Computed values

crystal & symmetry & case & functional & remark & result \\
\hline
amorphous Ga2O3 & - & O atom (bonded to 3 Ga; 2.82 Å from the defect) at interstitial H (charge -1; as a hydroxyl; nearest metals Ga at 2.5 Å, Ga at 2.5 Å, Ga at 2.7 Å, Ga at 3.2 Å and Ga at 3.2 Å) & LAK on r2SCAN geometries & such values missed their lab check; a learned potential made the glass; metals trap two of the electrons & oxygen-17 quadrupolar coupling C_Q 5.23 MHz \\
alpha-Al$_2$O$_3$ & R$\bar{3}$c, no. 167 & Si-N pair (Si$_\text{Al}$–N$_\text{O}$), charge +1, spin 1/2, about C1 symmetry, nucleus: Al with 5 O at 1.82 to 1.99 Å and 1 N at 2.16 Å, 2.16 Å from the atom with the most spin & HSE06 & the isotropic part lacks core polarization & ²⁷Al principal hyperfine constant A$_{ii}$ (smallest in magnitude) -2.15 MHz; aluminum-27 A-tensor principal value ranked second by magnitude -2.27 MHz; largest-magnitude principal value of the ²⁷Al hyperfine tensor 8.46 MHz \\